DFT results

formula & space group & case & method & result \\
\hline
Ta2S5 & Pmmn & (010) surface, 7.5 Å film & DFT-PBEsol & mean distance to the nearest neighbour 2.272 Å; distance between the film's outermost nuclei 5.800 Å; shortest distance between two atoms 2.176 Å \\
NaHfGa$_{8}$(010) surface & C2/m, monoclinic & t$_{film}$ = 9.0 Å & DFT-PBEsol & mean distance to the nearest neighbour 2.689 Å; distance between the film's outermost nuclei 7.643 Å; shortest distance between two atoms 2.596 Å \\
TiSi(010) surface & Cmmm, orthorhombic & t$_{film}$ = 10.5 Å & DFT-PBE & mean distance to the nearest neighbour 2.642 Å; distance between the film's outermost nuclei 8.511 Å; shortest distance between two atoms 2.641 Å \\
CuPt-type InGaP$_{2}$(11-20) surface & - & t$_{film}$ = 4.0 Å & DFT-PBEsol & mean distance to the nearest neighbour 2.343 Å; distance between the film's outermost nuclei 2.654 Å; shortest distance between two atoms 2.285 Å \\
TiSiO$_{4}$(100) surface & C2/m, monoclinic & t$_{film}$ = 4.4 Å & DFT-r2SCAN & mean distance to the nearest neighbour 1.785 Å; distance between the film's outermost nuclei 3.084 Å; shortest distance between two atoms 1.713 Å \\
rock-salt ScN(001) surface & Fm-3m, cubic & t$_{film}$ = 9.0 Å & DFT-PBE & mean distance to the nearest neighbour 2.194 Å; distance between the film's outermost nuclei 6.676 Å; shortest distance between two atoms 2.184 Å \\
C38-type MnAlGe(100) surface & - & t$_{film}$ = 5.8 Å & DFT-PBE & mean distance to the nearest neighbour 2.518 Å; distance between the film's outermost nuclei 4.250 Å; shortest distance between two atoms 2.473 Å \\
ScAlO$_{3}$(001) surface & C2/m, monoclinic & t$_{film}$ = 12.8 Å & DFT-PBE & mean distance to the nearest neighbour 1.933 Å; distance between the film's outermost nuclei 10.64 Å; shortest distance between two atoms 1.813 Å \\
AgCu & P3m1 & (11-20) surface, 6.9 Å film & DFT-PBEsol & mean distance to the nearest neighbour 2.517 Å; distance between the film's outermost nuclei 5.680 Å; shortest distance between two atoms 2.377 Å \\
GaAlP$_{2}$(11-20) surface & P3m1, trigonal & t$_{film}$ = 7.8 Å & DFT-PBE & mean distance to the nearest neighbour 2.340 Å; distance between the film's outermost nuclei 6.197 Å; shortest distance between two atoms 2.311 Å \\
AlCl3 & C2/m & sheet, 4 layers & r2SCAN+D3(BJ) & mean distance to the nearest neighbour 2.322 Å; height between the outermost atoms 20.24 Å; mean spacing of the layers 5.862 Å \\
AuCuSn$_{2}$(11-20) surface & P-3m1, trigonal & t$_{film}$ = 8.5 Å & DFT-PBEsol & mean distance to the nearest neighbour 2.647 Å; distance between the film's outermost nuclei 6.371 Å; shortest distance between two atoms 2.616 Å \\
Na$_{2}$PdC$_{2}$(11-20) surface & P-3m1, trigonal & t$_{film}$ = 8.9 Å & DFT-r2SCAN & mean distance to the nearest neighbour 1.896 Å; distance between the film's outermost nuclei 6.454 Å; shortest distance between two atoms 1.263 Å \\
Cd5SeTe4 & R3m & (010) surface, 6.9 Å film & DFT-PBE & mean distance to the nearest neighbour 2.762 Å; distance between the film's outermost nuclei 5.079 Å; shortest distance between two atoms 2.616 Å \\
ZnSiAsBi(11-20) surface & R3m, rhombohedral & t$_{film}$ = 4.2 Å & DFT-PBEsol & mean distance to the nearest neighbour 2.393 Å; distance between the film's outermost nuclei 2.720 Å; shortest distance between two atoms 2.290 Å \\
C54 TiSi2 & Fddd & (001) surface, 8.5 Å film & DFT-PBEsol & mean distance to the nearest neighbour 2.503 Å; distance between the film's outermost nuclei 6.397 Å; shortest distance between two atoms 2.479 Å \\
Hg$_{3}$SeTe$_{2}$(100) surface & I-4m2, tetragonal & t$_{film}$ = 6.8 Å & DFT-r2SCAN & mean distance to the nearest neighbour 2.727 Å; distance between the film's outermost nuclei 5.088 Å; shortest distance between two atoms 2.637 Å \\
HgInAlO$_{4}$(11-20) surface & R3m, rhombohedral & t$_{film}$ = 8.4 Å & DFT-PBE & mean distance to the nearest neighbour 1.933 Å; distance between the film's outermost nuclei 8.322 Å; shortest distance between two atoms 1.748 Å \\
cotunnite HfO$_{2}$(001) surface & Pnma, orthorhombic & t$_{film}$ = 9.8 Å & DFT-r2SCAN & mean distance to the nearest neighbour 2.041 Å; distance between the film's outermost nuclei 9.693 Å; shortest distance between two atoms 1.975 Å \\
Ti2O & - & (10-10) film, about 10 Å thick, with Co for the outermost Ti & DFT-PBE & mean distance to the nearest neighbour 2.092 Å; height between the outermost atoms 8.059 Å; distance from a replaced site to the nearest atom of the rest of the film 2.139 Å \\
MoP(10-10) surface & P6$_{3}$/mmc, hexagonal & t$_{film}$ = 11.1 Å & DFT-PBEsol & mean distance to the nearest neighbour 2.389 Å; distance between the film's outermost nuclei 10.23 Å; shortest distance between two atoms 2.299 Å \\
Ni$_{3}$Al$_{4}$(001) surface & C2/m, monoclinic & t$_{film}$ = 4.6 Å & DFT-PBE & mean distance to the nearest neighbour 2.374 Å; distance between the film's outermost nuclei 2.959 Å; shortest distance between two atoms 2.362 Å \\
ilmenite CdSnO$_{3}$(0001) surface & - & t$_{film}$ = 19.7 Å & DFT (LDA) & mean distance to the nearest neighbour 2.069 Å; distance between the film's outermost nuclei 17.70 Å; shortest distance between two atoms 2.024 Å \\
Ce2O3 & - & (0001) film, about 12 Å thick, with S for the outermost O & DFT-PBEsol & mean distance to the nearest neighbour 2.483 Å; height between the outermost atoms 11.73 Å; distance from a replaced site to the nearest atom of the rest of the film 2.655 Å \\